Q: What does r2SCAN meta-GGA give for ScCuB(100) (Cmcm) (3.4 Å film)?
A: The density of states within about 0.2 eV of the Fermi level is 0.974 states/eV per atom.

Q: What does SCAN+rVV10 give for Ir substituting for Cr in C11b Cr2Al (I4/mmm) (1 in 18) (remark: doubtful: it includes the strain energy of another functional's geometry)?
A: The substitution energy is -1.84 eV.

Q: What does PBEsol+D3(BJ) give for Bi_{As} (site 2 of 3) in Ga4Al2PAs5 (R3) (1 in 20) (remark: doubtful: it includes the strain energy of another functional's geometry)?
A: The substitution energy is 1.11 eV.

Q: What does HSE06+D3(BJ) give for neutral Se_{i} in AlSbSe4 (C2/m) (36-atom cell, from the pure elements) (remark: doubtful: it includes the strain energy of another functional's geometry)?
A: The defect formation energy is -0.36 eV.

Q: What does HSE12 give for neutral Va_{Hf} in a sheet of HfVS2Se2 (36-atom cell) (remark: doubtful: this k-mesh is coarse for a metal)?
A: The work function is 6.13 eV.

Task: estimate the r2SCAN meta-GGA result for Pd5Sn (R32).
Answer: energy of formation -0.35 eV/atom

Q: What does PET-OMAD-S+D3(BJ) (machine-learned potential) give for Ir2Te3 (Pbcn)?
A: The bulk modulus is 147 GPa.

Task: estimate the HSE06 hybrid DFT result for Y5Te(110) (P4/mmm) (5.4 Å film).
Answer: work function 3.08 eV

Q: What does DFT-LDA give for marcasite-type NiSe2(100) (4.8 Å film) (remark: doubtful: it includes the strain energy of another functional's geometry)?
A: The surface energy is 1.05 J/m2.

Q: What does DFT (PBEsol) give for neutral Bi_{Pd} (site 3 of 5) in Pd12Zn3Bi (P4/mmm) (32-atom cell, from the pure elements)?
A: The defect formation energy is -0.04 eV.

Q: What does HSE06 hybrid DFT give for Ag_{Cd} in BaCaCdSb2 (Cmc21) (1 in 6) (remark: doubtful: it includes the strain energy of another functional's geometry)?
A: The substitution energy is 0.72 eV.

Task: estimate the DFT (PBEsol) result for neutral C_{i} in TaNi4Cu (F-43m) (24-atom cell).
Answer: density of states within about 0.4 eV of the Fermi level 0.689 states/eV per atom

Task: estimate the MACE-MPA-0 (machine-learned potential) result for Na3Ba3PBi2(10-10) (P-62m) (14.5 Å film).
Answer: surface energy 0.52 J/m2

Task: estimate the N12 result for ScInCr2O8 (P-3m1).
Answer: median energy of the optical transitions 4.662 eV

Task: estimate the MS2 result for Sr2HfZrO6 (I4/m) (remark: doubtful: it includes the strain energy of another functional's geometry).
Answer: energy of formation -3.40 eV/atom

Q: What does DFT (PBEsol) give for Ir2CoGe4 (C2/m)?
A: The density of states within about 0.2 eV of the Fermi level is 0.450 states/eV per atom, the shear modulus (Hill average) is 51.47 GPa, the Young's modulus (Hill average) is 137.4 GPa, the Poisson's ratio (Hill average) is 0.335, the longitudinal speed of sound in a polycrystal is 4.373 km/s and the transverse speed of sound in a polycrystal is 2.180 km/s.